Compound & Functional & Remark & Acid ionization constant (pK_a) at 25 °C \\
\hline
the aqueous equilibrium [AuCl(H2O)] ⇌ [AuCl(OH)]⁻ + H⁺ & ωB97M-V/SMD//B3LYP-D4 with 12 explicit outer waters plus a DLPNO-CCSD(T) correction found without them & the same calculation in ωB97M-V/SMD missed its lab check; the method's mean absolute error on like measurements is 1.9 log units & 6.7 \\